Calculated properties

| crystal | space group | theory | result |
|---|---|---|---|
| C2 Ga1 Nb4 Sn1 | P6̄m2 | DFT-r2SCAN | electrons per atom (filled shells, Sn 5s) 1.3; band centre from the Fermi level (filled shells, Sn 5s) -8.12 eV; electrons per atom (filled shells, Sn 5p) 2.7; band centre from the Fermi level (filled shells, Sn 5p) -3.89 eV; electrons per atom (filled shells, C 2p) 3.1; band centre from the Fermi level (filled shells, C 2p) -4.73 eV |
| Ag1 Sr4 Zn1 | P4/mmm | DFT-r2SCAN | interband ε2 (3 eV) 3.9; interband ε2 (5 eV) 3.2 |
| F6 In1 Sc1 Sn1 | P3m1 | r²SCAN+rVV10 | computed band gap 3.44 eV |
| Ir5 Ti6 W1 | Cmmm | DFT-r2SCAN | computed band gap 0.00 eV |